Simulation summary

Q: What does PET-OMat-S (machine-learned potential) give for trigonal SnSi5C6 (No. 157)?
A: The frequency of the lowest Γ-point optical mode (negative values denote imaginary frequencies) is 189.5 cm^-1.

Task: estimate the PET-OMat-S (machine-learned potential) result for trigonal ordered HgS0.5Te0.5 (No. 156).
Answer: frequency of the lowest Γ-point optical mode (negative values denote imaginary frequencies) 18.35 cm^-1

Q: What does PW91 give for 4H-germanium (-1% (0001) biaxial strain)?
A: The frequency of the lowest Γ-point optical mode (negative values denote imaginary frequencies) is 46.84 cm^-1.

Task: estimate the SevenNet-l3i5 (machine-learned potential) result for trigonal Rb3Ta2NbO9 (No. 164).
Answer: frequency of the lowest Γ-point optical mode (negative values denote imaginary frequencies) -189.8 cm^-1